DFT results

Pd2NiCoSi8 [Pmmm] was studied in LAK (remark: doubtful: it includes the strain energy of another functional's geometry), where its energy of mixing ΔE_mix (reference states: CoNi3Si8 and CoPd3Si8, both in space group Pmmm) equals 10.05 meV/atom.